Calculated properties

r²SCAN+rVV10 predicts that a shorted capacitor of polar (Pca21) HfO2 (001) between W(110) electrodes (8 cation planes thick, bcc W strained to fit the film, abrupt single-domain model, polarization counted from cubic fluorite, with 1/2 O added for each outermost cation at its top interface, polarized away from the top interface, planes counted from the interface that the polarization points away from) (remark: not checked against measurements) has a cation ⟨q$_{Bader}$⟩ in cation layer 7 of 2.65 e and a cation ⟨q$_{Bader}$⟩ in cation layer 8 of 2.29 e. RPBE//rev-vdW-DF2 predicts that H transfer from adsorbed CH$_{3}$CH$_{2}$CH to the Mo/Si-terminated tetragonal MoSi$_{2}$(110) surface to give CH$_{3}$CH$_{2}$C* and H* (remark: not checked against measurements) has a ΔE of reaction with adsorbates at infinite separation of -0.44 eV. r²SCAN on HSE06 geometries predicts that an osmium dopant on a silicon site (Os$_{\mathrm{Si}}$) in alpha-quartz silicon(IV) oxide (charge -1, spin 3/2, about C2 symmetry, nucleus: Si with 4 O at 1.60 to 1.62 Å, 3.03 Å from the atom with the most spin, mean of 2 alike) has a spin density integrated over the atom's Voronoi cell of 0.008 electrons. RPBE-D3//r²SCAN+rVV10 predicts that iPrOH adsorbed on Si(111), with one CH3 on each top Si atom (coverage 0.87 per nm², intact) (remark: not checked against measurements) has an adsorbate binding energy E$_{b}$ (more negative = stronger binding) of -0.26 eV. BEEF-vdW on rev-vdW-DF2 geometries predicts that an ordered monolayer of the phosphonic acid C8H19O3P (R-PO(OH)2 → RPO3H* + ½ H2, R = octyl) on bare (0001) surface of θ-TaN ending in an Ta layer (remark: this kind of calculation missed its lab check; at one density or more, a head's P has sunk onto the metal, so it's no plain phosphonate; at one density or more, a packing that reacted further is lower, so the layer may not last; at one density or more, a proton has passed between the heads, so the equation gives their average form) has an optimal packing density among 3.36, 3.84 and 4.48 (lowest energy per molecule) of 3.84 molecules/nm². r²SCAN predicts that wurtzite GaN with In on 16.7% of the cation sites ((0001) film at +3% biaxial strain, one quasi-random Ga40In8N48 cell, uniform polarization reversal through the layered hexagonal structure) (remark: not checked against measurements) has a polarization reversal barrier of 414.6 meV per formula unit, an energy of the polarization-reversed state with respect to the starting state, for a fixed dopant arrangement of 0.0 meV per formula unit and a spontaneous polarization P$_{s}$ (half the switched charge along c) of 117.4 μC cm⁻². HSE06 gives W on Si's site near the interface of Si4O5N2 on Si(001) (1.4 Å into the amorphous Si4O5N2 from interface 2, at a site bonded to 1 N + 3 O) (remark: one site in one model; one charge is only metastable; includes a wider rearrangement of the stack; its rebonding leaves an atom further out short of a bond; this method missed its lab check) an ε(-1/-2) − E$_{VBM}$, Si of 1.54 eV, a trap level depth E$_{c}$ − E$_{t}$ for the -1/-2 transition, relative to E$_{c}$ of silicon of -0.42 eV, a (-1/-2) charge transition level above the VBM of amorphous Si$_{4}$O$_{5}$N$_{2}$ of 3.80 eV and an E$_{C}$ − E$_{t}$ (-1/-2, a-Si$_{4}$O$_{5}$N$_{2}$) of 2.20 eV. r²SCAN+rVV10//rev-vdW-DF2 predicts that CH$_{3}$CH$_{2}$CH$_{2}$CH$_{2}$* → CH$_{3}$CH$_{2}$CH$_{2}$CH* + H* on Si-terminated ZrSi$_{2}$(021) (c < a < b) (remark: not checked against measurements) has a ΔE of reaction with adsorbates at infinite separation of 0.34 eV. r²SCAN on r²SCAN+rVV10 geometries predicts that the reaction Si-O + HCl → Si-Cl + H-O of one molecule with one Si-O bond in amorphous SiOCN with 11% H (modelled as Si40O40N18C10H14) (at one 1.62 Å bond picked for a low transition state, with the attacked Si bonded to 3 O and 1 N, and the leaving O to 2 Si at an angle of 111° to the bond) (remark: barely checked against measurements; the glass is a bond-switching model; probably about 0.2 eV too low, to judge by coupled cluster on molecules; the attacked bond doesn't fully break) has an energy of the transition state with respect to the separated reactants (free molecule and glass) of 0.82 eV and a reaction barrier measured from the molecule's most stable state beside the bond of 0.94 eV. r²SCAN+rVV10 on r²SCAN geometries predicts that the recoil ejection of S from the surface of initially bare Mo(110), then modified (added S: 1.2 per nm²) (kick along the outward normal to the S atom, which has 4 S-Mo bonds to the surface and is outermost, 0.84 nm² cell at 0 K) (remark: the same calculation in r2SCAN missed its lab check on differences between elements' cohesive energies) has a rigid dissociation energy for loss of neutral S (no atoms relaxed) of 6.52 eV. PBEsol on HSE06 geometries predicts that a Ge dangling bond (backed by two Ge and one Si) (charge 0; spin moment 1 μB; 0.5 Å into the Si0.25Ge0.75 from the interface; nearest its centre are Ge at 0.0 Å, Si at 2.4 Å and Ge at 2.5 Å) in a stack of SiO$_{2}$ on strain-relaxed Si$_{0.25}$Ge$_{0.75}$(001) (remark: atoms' shifts narrowly missed their lab check; one small model of the interface; the alloy is an ordered stand-in) has a defect-induced initial-state Ge 2p CLS of a single atom at 0.0 Å from the centre of the defect of -0.03 eV, a defect-induced initial-state Si 2p CLS of a single atom at 2.4 Å from the centre of the defect of -0.04 eV, a defect-induced Ge 2p BE shift without final-state effects (mean of 2 atoms 2.5 Å from the defect center) of -0.03 eV, a defect-induced initial-state O 1s CLS of a single atom at 3.0 Å from the centre of the defect of 0.00 eV, a defect-induced O 1s BE shift without final-state effects (mean of 2 atoms 3.4 Å from the defect center) of -0.01 eV and a defect-induced initial-state O 1s CLS of a single atom at 3.5 Å from the centre of the defect of -0.03 eV. HISS predicts that a Ge monovacancy in the vicinity of the Si$_{0.5}$Ge$_{0.5}$(001)/SiO$_{2}$ interface with Si$_{0.5}$Ge$_{0.5}$ epitaxially strained to Si (3.7 Å into the Si0.5Ge0.5 from interface 1, at a site bonded to 1 Ge + 3 Si) (remark: one site in one model; shallow levels aren't counted) has a thermodynamically stable charge state for E$_{F}$ at the Si$_{0.5}$Ge$_{0.5}$ valence band maximum of 0.00 e and a stable charge state at the CBM of Si$_{0.5}$Ge$_{0.5}$ of -1 e. ωB97X-D3(BJ) gives the activated complex through which WF$_{6}$ and GeH$_{4}$ exchange ligands in the gas phase to form WHF$_{5}$ and GeH$_{3}$F (singlet path) a W···F separation in the bond undergoing cleavage of 2.06 Å, a Mayer bond order for the W-F bond being cleaved of 0.56, a Ge···H separation in the bond undergoing cleavage of 1.79 Å, a Mayer bond order for the Ge-H bond being cleaved of 0.35, a W-H distance (forming bond) of 1.79 Å and a Mayer bond order of the forming W-H bond of 0.57. HSE06 gives a vacancy–zirconium defect pair (V$_{\mathrm{O}}$–Zr$_{\mathrm{La}}$) in A-lanthanum sesquioxide (charge -2, spin 3/2, on the O site with 4 La at a mean 2.39 Å, about C3v symmetry) a net spin magnetization summed over all La sites of 1.75 electrons, a net spin magnetization summed over all O sites of 0.92 electrons and a net spin magnetization summed over all Zr sites of 0.33 electrons. r²SCAN gives Ge at the Cu Σ11 (113) symmetric tilt GB with [1$\bar{1}$0] tilt axis (fcc) (substituting for Cu 2.2 Å from the boundary plane, one solute atom per 0.85 nm²) (remark: this method missed its lab check) a segregation energy ΔE$_{seg}$ from a bulk Cu substitutional site (negative if bound) of -0.04 eV. PBEsol predicts that the band of the Ru-O stretch of O bonded to Mo and Ru (mixed with the Mo-Cl stretch of Cl bonded to Mo; the higher in wavenumber of 2 such; one mode per cell) at the reacting site after the step MoO2Cl2 → MoO2Cl* + Cl* on bare ruthenium (0001) substrate (1.0 nm² cell) (remark: the product may have lower forms) has an average length of the bonds undergoing the stretching vibration of 2.046 Å. r²SCAN-D4/SMD//B3LYP-D4 gives the aqueous cleavage of the In-O bond of [In(OH)3-OSi(OH)3]⁻ (a cluster model of a silicate of In) by HF (3 further explicit waters, etchant at 1 mol/L, an alternative to the lowest path found, a path on which the metal first binds the new group) (remark: this method missed its lab check; the metal has fewer neighbors than in many solids, so may react far more easily than its film; the metal may hold too few waters; ωB97M-V's barriers on metals are below measured ones; forms with a further bridge, which can be much lower, were left out) a Gibbs free energy barrier at 25 °C (largest rise from the reactants or any preceding minimum) of 20.0 kJ/mol. LAK on r²SCAN geometries gives a Zn atom (bonded to 4 O; 2.34 Å from the defect) at an O vacancy with one H 2.3 Å away (charge -1; as H on metal; the missing O was bonded to 1 In and 2 Ga; the metals nearest to the vacant site are Ga at 1.5 Å, Zn at 1.6 Å, Zn at 2.3 Å, Ga at 2.5 Å and Ga at 3.0 Å) in amorphous InGaZnO$_{4}$ (remark: such values missed their lab check; a learned potential made the glass; metals trap two of the electrons, and in HSE06 such forms are almost never as stable as charge +1; the sign means little, as η is near 1) a ⁶⁷Zn C_Q of 30.5 MHz. CCSD(T)//ωB97X-D3(BJ) predicts that the gas-phase dissociative ionization e⁻ + GeMe2(iPr) → GeMe(iPr) + CH3⁺ + 2 e⁻ (remark: not checked against measurements) has a thermodynamic threshold (T = 0 K) of 11.91 eV. DD-PBE0 on r²SCAN geometries gives an Ag atom dissolved interstitially in amorphous Si$_{4}$O$_{5}$N$_{2}$ (charge 0, mean over cells' lowest sites) (remark: not checked against measurements; a learned potential made the glass; charge or spin leaves the guest in some cells) a solution energy relative to an isolated Ag atom of -0.63 eV. DD-PBE0 on HSE06 geometries gives Hf on Al's site next to Mg on Al's site in α-Al2O3 (R-3c) (charge -1, spin 1/2, about C3 symmetry, nucleus: Mg with 6 O at 1.96 to 2.13 Å, part of the defect, 2.78 Å from the atom with the most spin) (remark: the isotropic part lacks core polarization) a ²⁵Mg Fermi contact term a$_{iso}$ of 0.08 MHz and a b(²⁵Mg) = (A∥ − a)/2 of -0.38 MHz. PBEsol on HSE06 geometries gives a hydrogen–boron defect pair (H$_{\mathrm{i}}$–B$_{\mathrm{Si}}$) in hafnium(IV) silicate (I4$_{1}$/amd) (charge +1, spin 1/2, about C1 symmetry, nucleus: O with 1 Si at 1.63 Å and 2 Hf at 2.09 to 2.33 Å, 2.87 Å from the atom with the most spin) (remark: the sign means little, as η is near 1) an eQV_zz/h at the ¹⁷O nucleus of -2.44 MHz. HSE06 ΔSCF on r²SCAN geometries predicts that a zirconium–niobium defect pair (Zr$_{\mathrm{Hf}}$–Nb$_{\mathrm{Hf}}$) in monoclinic hafnium(IV) oxide (P2$_{1}$/c) (charge +1, atom: O with 1 Nb at 1.92 Å, 1 Hf at 2.13 Å and 1 Zr at 2.23 Å, 1.9 Å from the defect) (remark: such values missed their lab check) has an O 1s XPS chemical shift vs. the equivalent site in the defect-free crystal of 0.69 eV and an O 1s BE shift referenced to the mean over O sites in the pristine host of 0.43 eV. DD-PBE0 on HSE06 geometries gives a sulfur–carbon defect pair (S$_{\mathrm{O}}$–C$_{\mathrm{O}}$) in monoclinic gallium sesquioxide (charge +1, spin 1/2, on the O site with 3 Ga at a mean 1.91 Å and the O site with 3 Ga at a mean 1.91 Å, about C1 symmetry, nucleus: Ga with 5 O at 1.92 to 2.02 Å, 2.64 Å from the atom with the most spin) (remark: this charge is never the stable one) a nuclear quadrupole coupling constant (NQCC) of gallium-69 of 33.0 MHz and a spin density integrated over the atom's Voronoi cell of 0.028 electrons. r²SCAN molecular dynamics predicts that one impact of a neutral 25 eV H atom on clean MgO(100) surface (incident along the normal, on a line that passes 1.09 Å from O at the top and 1.11 Å from Mg at the top, slab at 0 K, depths below the host's highest atom, negative above it) (remark: one trajectory, not a mean) has a change in potential energy ΔU at t = 34.1 fs of 3.09 eV and a change in potential energy ΔU at t = 76 fs of 2.00 eV. HSE06 on r²SCAN geometries gives a Zn atom (neighbours O at 1.99, 2.01 and 2.04 Å; H at 1.63 Å; nearest metal Zn at 3.16 Å; 1.63 Å from the defect) at interstitial H (charge -1; as H on metal; nearest metals Zn at 1.6 Å, In at 2.3 Å, In at 2.6 Å, Zn at 3.7 Å and Ga at 3.7 Å) in amorphous In-Ga-Zn oxide (In:Ga:Zn = 3:1:1) (remark: such values missed their lab check; a learned potential made the glass; usually not the lowest form at this charge; includes a lasting rearrangement of the glass; the sign means little, as η is near 1) a ⁶⁷Zn C_Q of -12.8 MHz and a quadrupolar asymmetry of 0.87. HSE06 ΔSCF on r²SCAN+rVV10 geometries gives a surface Cu atom (bonded to O; 1.1 Å below the adsorbate-free surface's top heavy atom; one of 2 alike) beside reacted NF3 (split into NO (with O from the slab, with no bond to the surface) and 3 × F (on Cu)) on clean Cu$_{2}$O(111) (coverage 0.81 per nm²) (remark: its lab check passed, but had no case like this; another termination may be more stable; the surface is metastable, as it has a lower form; includes a rearrangement of the slab; other products may be lower; less sure, as electrons probably drifted into a level that the hole pulls down; less sure for a transition metal in a compound) a Cu 2p3/2 binding energy shift relative to the substrate peak of -0.02 eV. HSE06-D3(BJ)//r²SCAN+rVV10 gives the reaction Pb(PMe3)* + PMe3(g) → Pb(PMe3)2* at a top Pb atom (originally bonded to 7 F) on β-PbF2(111) (1.35 nm² cell) (remark: not checked against measurements; a state may be metastable; crowded by its periodic images) a ΔE of ligand uptake of 0.59 eV. r²SCAN predicts that interstitial B at the coincidence interface of Si-terminated CoSi2(111) with bcc Ta(110) (most stable interstitial site, one solute atom per 1.22 nm², matched at 5:8 surface cells, rotated by 24.7°, Ta strained by 0.5% and -1.5%) (remark: not checked against measurements; an idealized interface, with no sites tried inside the Ta; it's nearly two separate defects in one place) has a segregation energy from its most stable form, which pushes one Co off its site into an interstice, in bulk CoSi2 (negative if bound) of -0.85 eV. HSE06 gives Zr on Al's site in wurtzite AlN (P63mc) (charge 0, spin 1/2, about Cs symmetry, nucleus: Al with 4 N at 1.87 to 1.92 Å, 2.95 Å from the atom with the most spin, mean of 2 alike) a quadrupole coupling constant C$_{Q}$(²⁷Al) of -4.08 MHz, a η$_{EFG}$ of 0.56, a spin density integrated over the atom's Voronoi cell of 0.019 electrons, a site-projected net spin of p character (PAW sphere) of 0.001 electrons and a N$_{d}$↑ − N$_{d}$↓ in the atom's PAW sphere of 0.003 electrons. r²SCAN+rVV10 on rev-vdW-DF2 geometries gives an ordered monolayer of the carboxylic acid C12H25NO2 (R-COOH → RCOO* + H*, R = 11-aminoundecyl, H* on a surface anion) on pristine anatase TiO$_{2}$(101) (remark: not checked against measurements; a small difference, which magnifies errors) a ΔE$_{rxn}$ per additional molecule for a coverage change from 2.58 to 3.45 nm⁻² (exothermic if negative) of -2.3 eV and a ΔE$_{rxn}$ per additional molecule for a coverage change from 3.45 to 5.17 nm⁻² (exothermic if negative) of -2.3 eV. ωB97M-V//ωB97X-D3(BJ) predicts that the bimolecular gas-phase exchange SiCl(CH$_{3}$)$_{3}$ + GeH$_{4}$ → SiHCl(CH$_{3}$)$_{2}$ + GeH$_{3}$CH$_{3}$ (remark: not checked against measurements) has a H(TS) − H(separated reactants) at 298 K on the singlet (S = 0) surface of 314.3 kJ/mol.